Simulation summary

Task: estimate the HSE result for La5YP2As4 (C2/m) (remark: doubtful: it includes the strain energy of another functional's geometry).
Answer: energy relative to the composition-weighted average of La3PAs2 and Y3PAs2 in their Immm forms 14.28 meV atom⁻¹